First-principles data

Within DFT-PBEsol, YTi2TaO8 (I-4m2) is found to have a hole mass (harmonic mean over directions) of 4.122 m_e, a shear modulus (Hill average) of 62.30 GPa, a Young's modulus (Hill average) of 169.0 GPa, an elastic constant C11 of 338.2 GPa and an elastic constant C12 of 94.91 GPa. CaCd2Al2Se6 (P1) was studied in DFT (r2SCAN), where its hole mass (harmonic mean over directions) equals 1.270 m_e.